First-principles data

Calculations on the (11-20) surface of ilmenite-type MgSnO3 (R-3) (8.0 Å film) with PBE yield an average distance from each atom to its closest neighbor of 2.023 Å, a film thickness (nucleus to nucleus) of 7.371 Å and a shortest interatomic distance of 1.925 Å. Calculations on the (10$\bar{1}$0) facet of CoNi$_{2}$Al$_{3}$ intermetallic (P$\bar{3}$m1) (3.5 Å film) with PBEsol yield an average distance from each atom to its closest neighbor of 2.347 Å, a film thickness (nucleus to nucleus) of 2.364 Å and a shortest interatomic distance of 2.303 Å.